DFT results

Compound, Space group, Method, Result, expt.
enargite-type Cu3PS4, -, DFT (PBE), density 4.12 g/cm³; formation energy ΔE_cp relative to the most competing phases -61 meV/atom; cohesive energy 3.56 eV per atom, -
YMgGa, P-62m, DFT (PBE), density 4.46 g/cm³; formation energy ΔE_cp relative to the most competing phases -43 meV/atom; cohesive energy 3.29 eV per atom; density of states at the Fermi energy 0.14 per eV per atom, -
La3Re2O10, C2/m, r2SCAN meta-GGA, density 7.87 g/cm³; formation energy ΔE_cp relative to the most competing phases -34 meV/atom; cohesive energy 6.54 eV per atom, -
Rb5Au3S4, C2, DFT (PBEsol), density 4.49 g/cm³, -
Ba2NdFeO5, P2_1/c, r2SCAN+U, density 5.89 g/cm³; formation energy ΔE_cp relative to the most competing phases 6 meV/atom, -
TiCl2F2, C2/m, r2SCAN+rVV10, density 2.65 g/cm³; formation energy ΔE_cp relative to the most competing phases -16 meV/atom; cohesive energy 4.65 eV per atom, -
ordered Cs0.75Li0.25Pb, Pmn2_1, r2SCAN meta-GGA, density 5.16 g/cm³; cohesive energy 2.18 eV per atom, -
NbSBr, R3m, r2SCAN+rVV10, density 5.08 g/cm³; cohesive energy 5.03 eV per atom, -
chalcopyrite CuBS2, -, DFT (PBE), density 4.02 g/cm³; cohesive energy 4.32 eV per atom, -
KVO2, I-42d, r2SCAN meta-GGA, density 3.27 g/cm³; cohesive energy 5.04 eV per atom; density of states at the Fermi energy 0.02 per eV per atom, -
La3Mg4Ag2, P-62m, r2SCAN meta-GGA, density 4.93 g/cm³; formation energy ΔE_cp relative to the most competing phases 36 meV/atom; cohesive energy 2.90 eV per atom; density of states at the Fermi energy 0.97 per eV per atom, -
LiBO2, Pna21, r2SCAN meta-GGA, density 2.88 g/cm³; formation energy ΔE_cp relative to the most competing phases -27 meV/atom; cohesive energy 5.93 eV per atom, "LiBO2 (phase not stated): density 2.18 g/cm³ (298 K, monoclinic)"
Sr2CuF6, P2_1, r2SCAN meta-GGA, density 4.32 g/cm³; formation energy ΔE_cp relative to the most competing phases 28 meV/atom; cohesive energy 4.84 eV per atom, "Sr2CuF6 (P-4b2): density 4.29 g/cm³ (powder, direct density measurement)"
NaNbF6, Fm-3m, r2SCAN+U, density 2.62 g/cm³; formation energy ΔE_cp relative to the most competing phases -60 meV/atom, -
CaIBr, I4/m, DFT (PBE), density 3.17 g/cm³; formation energy ΔE_cp relative to the most competing phases 11 meV/atom; cohesive energy 3.38 eV per atom, -
NaAgC2, P4/mmm, r2SCAN+rVV10, density 3.59 g/cm³; formation energy ΔE_cp relative to the most competing phases 420 meV/atom; cohesive energy 4.52 eV per atom, -